Computed values

ZrO2:(Sc,Nb) in the polar Pca2₁ phase, on 12.5% and 12.5% of cation sites respectively (all stresses relaxed to zero, one SQS model Zr24Sc4Nb4O64, homogeneous (not domain-wall) switching with polar and spacer layers swapped) was studied in r2SCAN+rVV10 (remark: not checked against measurements; another path to the same state is lower), where its ferroelectric switching energy barrier equals 80.1 meV per formula unit.

The etch step (*N)2(*NH)SiF + H2O(g) → (*N)2SiF(OH)···*NH2 (H2O adding across the Si-N back bond (to *NH); biaxially strained by +2%) on β-Si3N4(0001) with NH2 and NH coverages of 6.0 and 6.0 nm⁻² (A_cell = 1.56 nm²) was studied in r2SCAN+rVV10, where its zero-point contribution to the activation barrier measured from the adsorbed reactant equals -0.06 eV, its zero-point correction to the barrier measured from the separated reactants equals 0.01 eV, its ZPE correction to the reactant adsorption energy equals 0.07 eV and its vibrational zero-point correction to the product energy with respect to the infinitely separated reactants equals 0.15 eV.

Within ωB97M-V//r2SCAN+rVV10, atomic Cl adsorbed on dried amorphous SiO2, with strained, exposed Si and 1.4 free OH per nm² (at an adsorbate coverage of 0.69 per square nanometre) (remark: the same calculation in r2SCAN+rVV10 missed its lab check; one small patch, and a learned potential made the glass; the surface is metastable, as it has a lower form) is found to have a ΔE_ads (negative means binding) of -0.52 eV and a ΔE_ads relative to ½ Cl2(g) of 0.73 eV.

Within ωB97M-V//r2SCAN+rVV10, the etch step *ZrBr + HBr(g) → *ZrBr-Br + H (on 1 O) (HBr splitting its H-Br bond; once the site has reacted with 1 HBr) on bare monoclinic ZrO2(-111) (1.33 nm² cell) (remark: not checked against measurements; a barrierless path may exist; a higher saddle may lie on the way; the saddle covers only a later part of the step) is found to have a forward activation barrier from an intermediate state of 0.30 eV and a transition-state energy relative to the separated reactants of -0.39 eV.